Computed values

Formula  Case  Theory  Remark  (0/-1) charge transition level above the Ge VBM [eV]
a Ge dangling bond (backed by three Ge) with B in place of the Ge near the interface of HfO2 on Ge(001)  0.6 Å into the Ge from interface 2, the lower (001) face of Ge against HfO2  HSE06  one site in one model; this method missed its lab check  0.58